Simulation summary

We ran r2SCAN+U on CrIrF6 [R-3] and found that its magnetic moment at the Cr site is 2.43 μB.